PET-OMAD-S (machine-learned potential) predicts that Al5AsTe4 [Immm] has a volume per atom of 23 Å^3/atom.
r2SCAN gives the AlZn2Ba (11-20) surface [No. 166] (film 6.6 angstroms in thickness) a nearest-neighbor distance averaged over all atoms of 2.783 Å, a geometric slab thickness excluding atomic radii of 4.930 Å and a separation of the closest pair of atoms of 2.568 Å.
r2SCAN gives a W_Cd center in stannite CdCu2SiTe4 (site fraction 1/4) a substitutional energy of 4.1 eV.
LDA gives the Hf4NO (001) surface [No. 14] (film 14.0 angstroms in thickness) (remark: doubtful: it includes the strain energy of another functional's geometry) a surface energy σ of 3.1 J m-2.